| Compound | Symmetry | System | Functional | Net p spin on the atom (in its PAW sphere) [electrons] |
|---|---|---|---|---|
| sapphire (Al₂O₃) | - | defect pair of a substitutional Ga impurity at the Al site and a substitutional Ga impurity at the Al site (Ga_Al–Ga_Al), charge +1, spin 1/2, about C1 symmetry, nucleus: O with 4 Al at 1.89 to 2.08 Å, 2.42 Å from the atom with the most spin | HSE06 | 0.211 |
| m-HfO₂ | - | defect pair of a substitutional La impurity at the Hf site and a substitutional Sn impurity at the Hf site (La_Hf–Sn_Hf), charge 0, spin 1/2, about C1 symmetry, nucleus: O with 1 Sn at 2.00 Å, 1 Hf at 2.09 Å, 1 O at 2.14 Å and 1 La at 2.41 Å, 2.14 Å from the atom with the most spin | HSE06 | 0.323 |
| HfZrO4 | Pc | Sc on Hf's site next to interstitial H, polar orthorhombic phase, Hf and Zr in alternate (001) planes, charge +1, spin 1/2, about C1 symmetry, nucleus: O with 2 Hf at 2.02 to 2.23 Å and 1 Zr at 2.17 Å, 2.57 Å from the atom with the most spin | HSE06 | 0.083 |